In experiments on SnS (Pnma), the electron affinity is 3.65 eV (single crystal, 300 K, XPS and IPES). HSE06 hybrid DFT predicts that the (010) surface of SnS [P212121] (8.9 Å film) has an electron affinity of 3.48 eV.
r2SCAN meta-GGA predicts that a monoclinic BiCaO3(0 1 0) slab [P2_1/c] (6.0 Å film) has an electron affinity of 4.35 eV.
HSEsol+SOC gives the (001) surface of HgS [P42/mnm] (12.5 Å film) an electron affinity of 5.01 eV.
rVV10 gives a (110)-oriented film of BeGeN2 (about 7 Å thick (on the ordered crystal's own axes)) an electron affinity of 4.33 eV.